Simulation summary

Si on Hf's site near the interface of monoclinic HfO2(001) on amorphous SiO2, 3.9 Å from interface 1 on the m-HfO2 side, 7-fold O-coordinated site; hybrid DFT (HSE06) (remark: one site in one model; shallow levels aren't counted; includes a wider rearrangement of the stack); stable charge with the Fermi level at the VBM of monoclinic HfO2 2 e; stable charge with the Fermi level at the CBM of monoclinic HfO2 -2 e